First-principles data

Task: estimate the r2SCAN+rVV10 result for the reaction O-H* + Ru(tmm)(CO)3 → O-Ru(CO)3(tmm·H)* (Ru(tmm)(CO)3 = tricarbonyl(trimethylenemethane)ruthenium) at a full inhibitor layer of trimethoxy(phenyl)silane (bound by SiPh(OMe)3 + H* → SiC8H11O2* + CH4O; 2.1 per nm²) on a-SiO₂ (4.1 OH/nm²) (1.45 nm² periodic slab model) (remark: one patch of a glass that a learned potential made; the slab has a lower form).
Answer: reacting H···C separation at the transition state 1.16 Å, reacting Ru···O separation at the transition state 3.05 Å, reacting O···H separation at the transition state 1.82 Å and reacting Ru···C separation at the transition state 2.48 Å